compound & symmetry & system & functional & result \\
\hline
Ca3VN3(010) & Cmcm, orthorhombic & terminated by 3 Ca over 3 N & DFT-r2SCAN & surface energy σ 0.79 J/m^2 \\
HfS2 & P63/mmc, hexagonal & P_S defect & r2SCAN+rVV10 with HSE06 band edges & emission FWHM at room temperature for electron capture in charge state 0 0.40 eV \\
zinc-blende GaAs & F-43m & Be on Ga's site next to Si on Ga's site & DFT-r2SCAN & energy of the lowest-lying structure found with net charge 0 and pair distance 5.67 Å, referenced to the closest pair 0.06 eV \\
Pt2SnS6 & C2/m, monoclinic & Pt_i defect & r2SCAN+rVV10 with HSE06 band edges & number of unpaired spins in charge state +2 0.00; number of unpaired spins in charge state +1 1; number of unpaired spins in charge state 0 0.00 \\